Q: What does r2SCAN+U give for Eu2ScMoO6 [P21/c]?
A: The main component Vzz of the EFG tensor at Sc is -2.03 ×10²¹ V/m², the η of the EFG at Sc is 0.95, the magnitude of the Sc quadrupole coupling constant is 10.8 MHz, the frequency of the uppermost Sc NQR line is 2.09 MHz, the main component Vzz of the EFG tensor at Mo is -10.3 ×10²¹ V/m² and the η of the EFG at Mo is 0.12.

Q: What does r2SCAN give for Cu5ZnGa2 [P4/mmm]?
A: The main component Vzz of the EFG tensor at Zn is -0.20 ×10²¹ V/m², the η of the EFG at Zn is 0.00, the magnitude of the Zn quadrupole coupling constant is 0.605 MHz and the frequency of the uppermost Zn NQR line is 0.181 MHz.

Q: What does r2SCAN give for Sc2ZrPd4Si4 [#71]?
A: The main component Vzz of the EFG tensor at Sc is 0.98 ×10²¹ V/m², the η of the EFG at Sc is 0.42, the magnitude of the Sc quadrupole coupling constant is 5.20 MHz, the frequency of the uppermost Sc NQR line is 1.09 MHz, the main component Vzz of the EFG tensor at Zr is -2.83 ×10²¹ V/m² and the η of the EFG at Zr is 0.45.

Q: What does r2SCAN+rVV10 give for Ba2CuAg3Sb4 [P-4m2]?
A: The main component Vzz of the EFG tensor at Ba is 2.56 ×10²¹ V/m², the η of the EFG at Ba is 0.04, the magnitude of the Ba quadrupole coupling constant is 14.6 MHz, the frequency of the uppermost Ba NQR line is 7.31 MHz, the main component Vzz of the EFG tensor at Cu is 0.16 ×10²¹ V/m² and the η of the EFG at Cu is 0.00.

Task: estimate the r2SCAN result for Hf3ZnN [#63].
Answer: main component Vzz of the EFG tensor at Zn 6.46 ×10²¹ V/m², η of the EFG at Zn 0.62, magnitude of the Zn quadrupole coupling constant 19.1 MHz, frequency of the uppermost Zn NQR line 5.37 MHz, main component Vzz of the EFG tensor at N 0.43 ×10²¹ V/m² and η of the EFG at N 0.69

Q: What does r2SCAN+rVV10 give for C14H14CdCl2N2O4 [#2]?
A: The main component Vzz of the EFG tensor at Cd is -3.56 ×10²¹ V/m² and the η of the EFG at Cd is 0.80.

Task: estimate the r2SCAN result for Sr2SmSbO6 [P21/c].
Answer: main component Vzz of the EFG tensor at Sr -4.91 ×10²¹ V/m², η of the EFG at Sr 0.23, magnitude of the Sr quadrupole coupling constant 36.2 MHz, frequency of the uppermost Sr NQR line 6.01 MHz, main component Vzz of the EFG tensor at Sb 1.03 ×10²¹ V/m² and η of the EFG at Sb 0.97

Q: What does r2SCAN give for Ba2MnS3F2 [#62]?
A: The main component Vzz of the EFG tensor at Ba is 0.85 ×10²¹ V/m², the η of the EFG at Ba is 0.84, the magnitude of the Ba quadrupole coupling constant is 4.83 MHz, the frequency of the uppermost Ba NQR line is 2.69 MHz, the main component Vzz of the EFG tensor at Mn is -5.65 ×10²¹ V/m² and the η of the EFG at Mn is 0.33.